DFT results

## reaction AlH3(N(CH3)3)* → AlH3* + N(CH3)3* on Al-terminated Al3Ti(110) precovered with 10.0 Cl per nm², supercell area of 1.4 nm²
rev-vdW-DF2 results
remark: the layer has a lower arrangement that the search missed; the barrier may be too high, as the path starts above the reactants' lowest state; the saddle has no imaginary mode on a rigid slab; the surface itself rearranges; the layer rearranges into a higher form than its reference, and a lower one may exist; may include a further rebuilding of the surface
Al-N distance in the transition state (breaking bond): 3.04 Å
net Bader charge on the adsorbate in the transition state: -0.32 e
zero-point correction to the forward barrier: 0.00 eV

## dissociation of adsorbed Al(N(CH3)2)(Me-amd) into Al(N(CH3)2)* and Me-amd* on Al/Ru-terminated RuAl(110), Me-amd: N,N'-dimethylacetamidinate
rev-vdW-DF2 results
Al-N distance in the transition state (breaking bond): 2.41 Å
magnitude of the transition state's imaginary frequency (rigid slab): 86 cm-1
net Bader charge on the adsorbate in the transition state: 0.32 e
zero-point correction to the forward barrier: -0.04 eV

## reaction Al(dmap)Cl* → AlCl* + dmap* on Al/Cu-terminated θ-CuAl2(101), dmap: 1-dimethylamino-2-propoxide
rev-vdW-DF2 results
Al-N distance in the transition state (breaking bond): 3.28 Å
magnitude of the transition state's imaginary frequency (rigid slab): 24 cm-1
net Bader charge on the adsorbate in the transition state: -0.56 e
zero-point correction to the forward barrier: -0.07 eV